| crystal | symmetry | case | functional | result | observed |
|---|---|---|---|---|---|
| tantalum oxide Ta3O4 | No. 2 | - | r²SCAN | total magnetic moment per atom 0.00 Bohr magnetons per atom | - |
| potassium phosphide K3P | No. 194 | - | HSE06 | calculated minimum direct band gap 0.90 eV; crystal density 1.75 g/cc; energy relative to competing phases -4 meV per atom | - |
| BiScO3 | R-3 | - | r²SCAN | formation enthalpy -2.50 eV atom⁻¹ | - |
| F7 H1 Sr2 | No. 164 | start: HSE06 | GW (G0W0 from HSE06) | calculated energy gap 7.65 eV | - |
| yttrium iron phosphide YFe2P2 | No. 139 | - | r²SCAN | average volume per atom 13.9 Å³/atom | - |
| intermetallic TiFeNiGa | No. 216 | - | r²SCAN | largest local moment 1.74 μB; μ_0M_s 0.00 T; absolute spin polarisation at the Fermi level 0.0 %; energy gain of the FM state over the most stable alternative spin configuration -60 meV per magnetic atom | - |
| RbK2Au3Sb2 | R-3m | - | r2SCAN+rVV10 | bulk modulus B_0 25 GPa | - |
| BOF | P3m1 | - | HSE06 | calculated energy gap 10.71 eV | - |
| Hf3Co4Si4 | Immm | - | r²SCAN | formation enthalpy -0.74 eV atom⁻¹ | - |
| niobium silicide Nb3Si | No. 63 | - | r²SCAN | crystal density 7.43 g/cc; energy relative to competing phases 46 meV per atom; E_coh 6.44 eV atom⁻¹; density of states at the Fermi level 0.50 per eV per atom | Nb3Si (Ni3P type): density = 7.3 g/cm³ |
| cubic spinel ZnIn2S4 | - | - | PBE | formation enthalpy -0.62 eV atom⁻¹ | - |
| Al3 B2 F3 O6 | No. 155 | - | HSE06 | calculated energy gap 7.63 eV | - |
| zinc iron nitride ZnFe4N5 | No. 82 | - | r²SCAN | total magnetic moment per atom 0.00 Bohr magnetons per atom | - |
| B4 Mg1 N4 | No. 164 | - | PBE | total magnetic moment per atom 0.00 Bohr magnetons per atom | - |
| N1 O1 U2 | No. 166 | - | r²SCAN | average volume per atom 14.6 Å³/atom | - |
| CsBaVS4 | P21/m | - | PBE | calculated minimum direct band gap 1.67 eV | - |